First-principles data

compound	theory	remark	minimum adsorbate–surface Nb–Si distance [angstrom]	d_min(Nb_ads-Nb_surf) [angstrom]	minimum adsorbate–surface C–Si distance [angstrom]	minimum adsorbate–surface C–Nb distance [angstrom]	minimum adsorbate–surface H–Nb distance [angstrom]	minimum adsorbate–surface Cl–Si distance [angstrom]
Nb(CH3)3Cl adsorbed on Si-terminated NbSi2(10-12)	rev-vdW-DF2	some starts fell apart, so it may be short-lived	2.65	3.05	1.96	2.54	2.11	2.24